Simulation summary

Sr2Au4AlSn3 in P-4m2 was studied in r²SCAN, where its CIELAB lightness L* equals 80, its CIELAB a* equals -3, its CIELAB b* equals 6 and its CIELAB chroma C* equals 7.
Y2Zn5Ga3 in Ibam was studied in r²SCAN, where its CIELAB lightness L* equals 78, its CIELAB a* equals -1, its CIELAB b* equals -1 and its CIELAB chroma C* equals 1.
BaCo2B2 in I4/mmm was studied in r²SCAN, where its CIELAB lightness L* equals 68, its CIELAB a* equals 2, its CIELAB b* equals 2 and its CIELAB chroma C* equals 2.
Within r²SCAN, Ca<sub>3</sub>Ag<sub>3</sub>In<sub>8</sub> in #71 is found to have a CIELAB lightness L* of 84, a CIELAB a* of 1, a CIELAB b* of -2 and a CIELAB chroma C* of 2.
Zr<sub>6</sub>RuO in #2 was studied in r²SCAN, where its CIELAB lightness L* equals 79, its CIELAB a* equals 0.00, its CIELAB b* equals 2 and its CIELAB chroma C* equals 2.
Ag<sub>4</sub>SbSe<sub>4</sub> in #12 was studied in r²SCAN+rVV10, where its CIELAB lightness L* equals 70, its CIELAB a* equals -1, its CIELAB b* equals -3 and its CIELAB chroma C* equals 3.
Within r²SCAN, ordered W<sub>0.25</sub>Mo<sub>0.75</sub> in #71 is found to have a CIELAB lightness L* of 81, a CIELAB a* of 1, a CIELAB b* of -1 and a CIELAB chroma C* of 1.
Ti<sub>3</sub>ON<sub>3</sub> in #217 was studied in r²SCAN, where its CIELAB lightness L* equals 61, its CIELAB a* equals -5, its CIELAB b* equals -7 and its CIELAB chroma C* equals 9.
Within r²SCAN, BaIn<sub>2</sub>Al in #63 is found to have a CIELAB lightness L* of 82, a CIELAB a* of 0.00, a CIELAB b* of -2 and a CIELAB chroma C* of 2.
Zr<sub>2</sub>OsSi<sub>2</sub> in #127 was studied in r²SCAN, where its CIELAB lightness L* equals 76, its CIELAB a* equals 4, its CIELAB b* equals 4 and its CIELAB chroma C* equals 5.
Within r²SCAN+rVV10, La<sub>3</sub>RuTe<sub>2</sub> in #139 is found to have a CIELAB lightness L* of 63, a CIELAB a* of 0.00, a CIELAB b* of -8 and a CIELAB chroma C* of 8.
Within r²SCAN, ZrTi<sub>2</sub>In in #123 is found to have a CIELAB lightness L* of 79, a CIELAB a* of -2, a CIELAB b* of 3 and a CIELAB chroma C* of 4.